DFT results

ScLuTa2O8 in P2, No. 3
functional: DFT (PBEsol)
remark: doubtful
electron band mass: 1.87 m0

cubic antiperovskite Ca3SnO, +1.5% biaxial strain parallel to (001), zero out-of-plane strain
functional: HSE06 hybrid DFT
calculated band gap: 0.38 eV